{"formula": "BeSi2CN2", "sg": "I-4m2", "case": "(001) surface", "xc": "r2SCAN+rVV10", "ionization energy [eV]": 4.6}
{"formula": "monoclinic W3RuP4", "sg": "No. 6", "xc": "r2SCAN", "volume [Å³ per atom]": 14}
{"formula": "Mg3Nb2O8", "sg": "C2/m", "xc": "Boltzmann equation in r2SCAN", "share of the lattice thermal conductivity that is tunnelling between modes at 300 K by the Boltzmann equation in r2SCAN [%]": 4.16, "ratio of the best direction's lattice thermal conductivity to the worst's at 300 K by the Boltzmann equation in r2SCAN": 1.21, "lattice thermal conductivity in its worst direction at 300 K by the Boltzmann equation in r2SCAN [W/(m K)]": 9.57, "mean width of the phonons, as a share of their frequency, at 300 K by the Boltzmann equation in r2SCAN [%]": 1.53, "mean lattice thermal conductivity at 300 K by the Boltzmann equation in r2SCAN [W/(m K)]": 10.67}
{"formula": "orthorhombic NaPd3H", "sg": "No. 38", "xc": "r2SCAN", "volume [Å³ per atom]": 13}
{"formula": "orthorhombic TbReCo", "sg": "No. 63", "xc": "r2SCAN", "density [g/cm³]": 12.96, "energy above competing phases [meV/atom]": 67, "states at Fermi level [per eV per atom]": 0.70}
{"formula": "triclinic Sr4Bi3PaO12", "sg": "No. 2", "xc": "HSE06", "magnetic moment [μB per atom]": 0.0}
{"formula": "cubic TcPdAs6", "sg": "No. 201", "xc": "revTPSS", "magnetic moment [μB per atom]": 0.0}
{"formula": "trigonal Sc2NF2", "sg": "No. 164", "xc": "r2SCAN", "volume [Å³ per atom]": 12}
{"formula": "cubic TaW3", "sg": "No. 225", "xc": "r2SCAN", "density [g/cm³]": 18.69, "energy above competing phases [meV/atom]": 6, "cohesive energy [eV/atom]": 8.05, "states at Fermi level [per eV per atom]": 0.40}
{"formula": "monoclinic Na3SrNiBi5", "sg": "No. 11", "xc": "r2SCAN+rVV10", "formation energy [eV per atom]": -0.4}
{"formula": "monoclinic Rb6PdGe4Cl24", "sg": "No. 12", "xc": "r2SCAN+rVV10", "volume [Å³ per atom]": 29}
{"formula": "trigonal GeMoN2S (0001)", "sg": "No. 156", "xc": "r2SCAN", "surface energy [J/m²]": 0.0}